First-principles data

- the reaction SiH4* + Cl* → SiH3* + HCl* on Si-terminated C54-TiSi2(111): rev-vdW-DF2 Si-H distance in the transition state (breaking bond) 1.95 Å, H-Cl distance in the transition state (forming bond) 1.56 Å, magnitude of the transition state's imaginary frequency (rigid slab) 778 cm-1, net Bader charge on the adsorbate in the transition state -0.54 e, zero-point correction to the forward barrier -0.11 eV